{"formula": "Li2S6SbTa", "sg": "R3, No. 146", "case": "(1,1) superlattice", "xc": "PET-OMat-S (machine-learned potential)", "formation energy per atom [eV atom⁻¹]": -0.65}
{"formula": "MgSSeZn", "sg": "Pm, No. 6", "case": "(2,2) superlattice", "xc": "HSE06@PBE", "theoretical band gap E_g [eV]": 2.93}
{"formula": "NbWAl10", "sg": "P312", "case": "1 + 1 superlattice", "xc": "PBEsol", "average volume per atom [Å^3/atom]": 15.6}
{"formula": "BiSbSe3", "case": "isolated sheet, untwisted bilayer, Se over a subsurface Se site of the other layer", "xc": "rev-vdW-DF2", "remark": "doubtful", "electron affinity (EA) [eV]": 5.24}
{"formula": "MnFeCo2Pt2Ni2", "sg": "Pmmm", "case": "2 + 2 superlattice", "xc": "BLYP", "density of states within about 0.4 eV of the Fermi energy [states/eV per atom]": 0.983, "spin polarization near the Fermi level [%]": -40.19, "maximum local spin moment [μB]": 3.391}
{"formula": "ZrSnS4", "sg": "P3m1", "xc": "LDA", "average volume per atom [Å^3/atom]": 21.4}
{"formula": "AgAu2NaO2", "sg": "Cmme, No. 67", "case": "(2,2) superlattice", "xc": "PBEsol", "average distance d_avg from Na to the 2 nearest atoms [Å]": 2.190}
{"formula": "As2BaPt2Sr", "sg": "P-3m1, No. 164", "xc": "PBEsol", "density of states within about 0.4 eV of the Fermi energy [states/eV per atom]": 0.553}